At the r²SCAN level, ordered Hf0.5Zr1.5Pt in P4mm shows a CIELAB lightness of 82, a CIELAB a* of 3, a CIELAB yellow-blue coordinate b* of 3 and a metric chroma C*_ab of 4.
According to r²SCAN, Ba3Au4Al2 in C2/m has a CIELAB lightness of 76, a CIELAB a* of 1, a CIELAB yellow-blue coordinate b* of 6 and a metric chroma C*_ab of 6.
According to r²SCAN, Fr2TlF4 in I4/mmm has a CIELAB lightness of 21, a CIELAB a* of 0.00, a CIELAB yellow-blue coordinate b* of -9 and a metric chroma C*_ab of 9.
At the r²SCAN level, Tm3Ni6Ga2 in Im-3m shows a CIELAB lightness of 85, a CIELAB a* of -2, a CIELAB yellow-blue coordinate b* of 10 and a metric chroma C*_ab of 11.